MoSi4C5 (R3m), +1% biaxial strain in the (0001) plane; DFT-r2SCAN; strain normal to the (0001) plane: -0.258 %
TlH2N (P21/m), +1.5% biaxial strain in the (001) plane; r2SCAN-L (remark: doubtful: a label or description may not fit the structure that was computed); calculated smallest direct gap: 1.247 eV
tetragonal Na$_2$Zn$_2$BiAs (P$\bar{4}$m2); DFT-r2SCAN (remark: without LO-TO splitting); highest zone-center phonon frequency: 234 cm⁻¹
tetragonal BaPbCoGe$_2$ (I4mm); LDA (VWN); density of states within about 0.2 eV of the Fermi level: 0.574 states/eV per atom
trigonal Sn$_2$PtSe$_6$ (P$\bar{3}$m1); rev-vdW-DF2; bulk modulus: 39 GPa
orthorhombic Cu$_4$Al$_4$Se$_7$S (Imm2); AK13; mean electron effective mass: 0.28 electron masses
L11 PtCu (R$\bar{3}$m), uniaxial strain ∥ [11$\bar{2}$0]: -0.5%; DFT-r2SCAN; density of states within about 0.2 eV of the Fermi level: 0.388 states/eV per atom; mean Fermi velocity: 8.065 10⁵ m/s; energy relative to the unstrained cell: 0.320 meV/atom; uniaxial stress, positive in tension: -1.361 GPa
monoclinic C$_6$H$_{18}$F$_2$N$_2$Pd (C2/m); rVV10; calculated smallest direct gap: 2.139 eV